Calculated properties

Calculations on an isolated neutral V–Ag atom pair (lowest potential curve found, separated-atom asymptote set to zero) with scalar-relativistic Hartree-Fock (remark: not checked against measurements) yield a V(r = 2 Å) of 2.641 eV, a V(r = 2.2 Å) of 0.982 eV and a V(r = 2.4 Å) of 0.147 eV.
Calculations on an isolated pair of neutral Ga and Te atoms (lowest electronic state found, relative to the separate atoms) with scalar-relativistic Hartree-Fock (remark: not checked against measurements; the basis may hold a barely bound electron too tightly) yield a V(r = 0.4 Å) of 4635.6 eV.